Task: estimate the HSE06 result for the (0001) surface plane of Mg3Ca (No. 194) (10.6 Å film).
Answer: calculated energy band gap 0.0 eV

Task: estimate the PBEsol result for the (11-20) surface of SnZrBr6 (R-3) (13.6 Å film) (remark: doubtful: the cells may differ in a second way, such as a distortion that only some of them made, so their differences needn't come from the stated change).
Answer: valence band maximum below the vacuum level 6.7 eV

Q: What does PBEsol give for an In dopant on an Ir site (In_Ir) in Cu3Au-type Ir3Nb (1 in 24)?
A: The substitution energy is 1.6 eV.

Q: What does HSE06 give for a W dopant on a Ta site (W_Ta) (site 4 of 5) in MoTa7 (No. 47) (1 in 28)?
A: The near-Fermi-level density of states (DOS, window half-width ≈ 0.4 eV) is 0.874 states/eV per atom.